Compound, Symmetry, Method, E_form [eV atom⁻¹]
CsAsF6, "R-3, #148", r2SCAN+rVV10+SOC, -2.71